Computed values

Task: estimate the DFT (PBEsol) result for the (010) surface plane of marcasite-type ruthenium ditelluride (thickness t = 16.0 Å).
Answer: calculated energy band gap 0.00 eV
As measured, bulk RuTe2 (phase not stated) has a band gap of 0.25 eV (thermal gap).